When Sr5LaAlHf3Ge2O18 [Cm] (against: GaN) is calculated with DD-RSH-CAM, the calculated band gap energy Eg from DD-RSH-CAM is 7.73 eV.
We ran DD-RSH-CAM on LaAc3O6 [P-3m1] and found that its calculated band gap energy Eg from DD-RSH-CAM is 6.21 eV.
We ran DD-RSH-CAM on Cs12SiTe3F10 [Im-3m] and found that its calculated band gap energy Eg from DD-RSH-CAM is 4.51 eV.
When CsAl2SbTe2 [P-4m2] is calculated with DD-RSH-CAM, the calculated band gap energy Eg from DD-RSH-CAM is 2.08 eV.